{"formula": "Cu7B6S6", "sg": "R-3, No. 148", "xc": "DFT-HSE06", "theoretical energy band gap [eV]": 1.5}